Calculated properties

compound & space group & theory & result \\
\hline
HfZrPdN & Cmcm & r2SCAN, from the Fermi surface & average unscreened plasma frequency 4.08 eV \\
monoclinic LaBiOS$_2$ & - & rev-vdW-DF2 & calculated band gap E$_g$ of an isolated single layer 0.99 eV \\